Within DFT-PBEsol, SrAuAg (P-6m2) is found to have a bulk elastic modulus of 52 GPa.

Within PET-OMat-S (machine-learned potential), LaNiCu$_2$ (R3m) is found to have a bulk elastic modulus of 79 GPa.

Within SevenNet-0 (machine-learned potential), Cu$_5$Si (Cmmm) is found to have a bulk elastic modulus of 138 GPa.

InGa2P3 (Imm2) was studied in DFT-PBEsol, where its bulk elastic modulus equals 78 GPa.

Within DFT-PBEsol, SrAu$_2$AgAl$_2$ (P-3m1) is found to have a bulk elastic modulus of 75 GPa.

Within vdW-DF-cx, Sr$_3$CaAu (Pm-3m) is found to have a bulk elastic modulus of 27 GPa.

MoPt5 (Cmmm) was studied in DFT-PBEsol, where its bulk elastic modulus equals 289 GPa.

CaTiIr (P4/nmm) was studied in DFT-PBEsol, where its bulk elastic modulus equals 73 GPa.

HfNbTi$_2$C$_4$ (Cmmm) was studied in DFT-PBEsol, where its bulk elastic modulus equals 275 GPa.

Within DFT-PBEsol, InAl$_2$PAs$_2$ (I-4m2) is found to have a bulk elastic modulus of 71 GPa.

PtPd (Pmmn) was studied in DFT-r2SCAN, where its bulk elastic modulus equals 229 GPa.

MoTi$_4$C$_5$ (I4/m) was studied in DFT-PBEsol, where its bulk elastic modulus equals 291 GPa.

ordered In$_{0.4}$Al$_{0.6}$P$_{0.4}$Sb$_{0.6}$ (R3m) was studied in DFT-PBEsol, where its bulk elastic modulus equals 57 GPa.

Within PET-OMat-S+D3(BJ) (machine-learned potential), CaNa2S2 (P-3m1) is found to have a bulk elastic modulus of 43 GPa.

Within DFT-PBEsol, ZnHfN$_2$ (I-42d) is found to have a bulk elastic modulus of 156 GPa.

Within SevenNet-l3i5 (machine-learned potential), Ca2SnGeS4 (P2/m) is found to have a bulk elastic modulus of 52 GPa.

Within DFT-PBEsol, V$_5$Fe (Cmmm) is found to have a bulk elastic modulus of 219 GPa.

ordered CdS$_{0.25}$Se$_{0.25}$Te$_{0.5}$ (I-42m) was studied in DFT-PBEsol, where its bulk elastic modulus equals 48 GPa.

Within DFT-HSE06, LaIr2B2N (I4/mmm) is found to have a bulk elastic modulus of 248 GPa.

ordered In$_{0.2}$Ga$_{0.4}$Al$_{0.4}$P (Imm2) was studied in DFT-r2SCAN, where its bulk elastic modulus equals 85 GPa.

Mg$_2$AsN$_3$ (Cmc2$_1$) was studied in DFT-r2SCAN, where its bulk elastic modulus equals 145 GPa.

LaRhCo$_2$ (R-3m) was studied in DFT-PBEsol, where its bulk elastic modulus equals 117 GPa.

Within PET-OMat-S (machine-learned potential), Zr$_2$TiMo$_3$N$_6$ (P312) is found to have a bulk elastic modulus of 282 GPa.

BaSrYAsO$_6$ (F-43m) was studied in DFT-PBEsol, where its bulk elastic modulus equals 153 GPa.